crystal & space group & case & theory & result \\
\hline
ZrAs & R3m & - & PBEsol & product of resistivity and electron mean free path in the ab plane 43.69 10⁻¹⁶ Ω m²; ρλ figure of merit for c-axis transport 71.19 10⁻¹⁶ Ω m² \\
Cu & R-3m & - & PBEsol & product of resistivity and electron mean free path in the ab plane 6.719 10⁻¹⁶ Ω m²; ρλ figure of merit for c-axis transport 6.990 10⁻¹⁶ Ω m² \\
AgIr₂ & I4/mmm & - & PBEsol & product of resistivity and electron mean free path in the ab plane 8.310 10⁻¹⁶ Ω m²; ρλ figure of merit for c-axis transport 12.42 10⁻¹⁶ Ω m² \\
AgBa₂ & R3̄m & - & r²SCAN & product of resistivity and electron mean free path in the ab plane 26.95 10⁻¹⁶ Ω m²; ρλ figure of merit for c-axis transport 19.47 10⁻¹⁶ Ω m² \\
LaPt4Zn & P-6m2 & - & PBEsol & product of resistivity and electron mean free path in the ab plane 16.20 10⁻¹⁶ Ω m²; ρλ figure of merit for c-axis transport 9.654 10⁻¹⁶ Ω m²; Voigt-Reuss-Hill Poisson ratio ν_VRH 0.351; longitudinal sound velocity v_l (polycrystalline) 4.144 km/s; polycrystalline transverse sound velocity 1.987 km/s; Debye temperature (elastic) 253.4 K \\
NbTaZr & I4mm & in the TiTaNb lattice & r²SCAN & product of resistivity and electron mean free path in the ab plane 5.327 10⁻¹⁶ Ω m²; ρλ figure of merit for c-axis transport 7.523 10⁻¹⁶ Ω m² \\
hcp Zr & - & - & r²SCAN & product of resistivity and electron mean free path in the ab plane 16.89 10⁻¹⁶ Ω m²; ρλ figure of merit for c-axis transport 11.67 10⁻¹⁶ Ω m² \\
ScCo2ZnGe2 & P-3m1 & - & PBEsol & product of resistivity and electron mean free path in the ab plane 10.73 10⁻¹⁶ Ω m²; ρλ figure of merit for c-axis transport 18.28 10⁻¹⁶ Ω m²; Voigt-Reuss-Hill Poisson ratio ν_VRH 0.304; longitudinal sound velocity v_l (polycrystalline) 5.384 km/s; polycrystalline transverse sound velocity 2.858 km/s; Debye temperature (elastic) 394.4 K \\
ZnAgSc₄ & P4/mmm & - & PBEsol & product of resistivity and electron mean free path in the ab plane 12.89 10⁻¹⁶ Ω m²; ρλ figure of merit for c-axis transport 17.04 10⁻¹⁶ Ω m²; Voigt-Reuss-Hill Poisson ratio ν_VRH 0.298; longitudinal sound velocity v_l (polycrystalline) 4.922 km/s; polycrystalline transverse sound velocity 2.641 km/s; Debye temperature (elastic) 320.3 K \\
InZrSeS & R3m & - & r²SCAN & product of resistivity and electron mean free path in the ab plane 14.66 10⁻¹⁶ Ω m²; ρλ figure of merit for c-axis transport 72.67 10⁻¹⁶ Ω m² \\
GaCu₂Sc & P4/mmm & - & r²SCAN & product of resistivity and electron mean free path in the ab plane 12.31 10⁻¹⁶ Ω m²; ρλ figure of merit for c-axis transport 14.06 10⁻¹⁶ Ω m² \\
SrMg2Rh & R3m & - & r²SCAN & product of resistivity and electron mean free path in the ab plane 17.55 10⁻¹⁶ Ω m²; ρλ figure of merit for c-axis transport 26.01 10⁻¹⁶ Ω m² \\
Ir₂HfY & P4/mmm & - & r²SCAN & product of resistivity and electron mean free path in the ab plane 20.10 10⁻¹⁶ Ω m²; ρλ figure of merit for c-axis transport 8.320 10⁻¹⁶ Ω m² \\
GaNi₂Ti₃ & P4/mmm & - & PBEsol & product of resistivity and electron mean free path in the ab plane 8.085 10⁻¹⁶ Ω m²; ρλ figure of merit for c-axis transport 13.85 10⁻¹⁶ Ω m²; Voigt-Reuss-Hill Poisson ratio ν_VRH 0.358; longitudinal sound velocity v_l (polycrystalline) 5.664 km/s; polycrystalline transverse sound velocity 2.665 km/s; Debye temperature (elastic) 372.0 K \\
TaV₂ & P3̄m1 & in the V₂W lattice & PBEsol & product of resistivity and electron mean free path in the ab plane 4.830 10⁻¹⁶ Ω m²; ρλ figure of merit for c-axis transport 4.074 10⁻¹⁶ Ω m² \\
GaNi₂Ti & P4/mmm & - & r²SCAN & product of resistivity and electron mean free path in the ab plane 11.00 10⁻¹⁶ Ω m²; ρλ figure of merit for c-axis transport 10.09 10⁻¹⁶ Ω m² \\